Simulation summary

Crystal & Space group & System & Functional & Average screening-induced shift of the molybdenum 3d5/2 level [eV] \\
\hline
rhombohedral Mo2O3 & No. 167 & element: Mo & r²SCAN & 0.06 \\